Formula & Symmetry & Functional & Remark & Mixing enthalpy with respect to Cm TaNbAs$_4$ and Cm TaNbP$_4$ [meV atom⁻¹] \\
\hline
Ta$_2$Nb$_2$AsP$_7$ & P1, No. 1 & hybrid DFT (HSE06) & doubtful: it includes the strain energy of another functional's geometry & 6.298 \\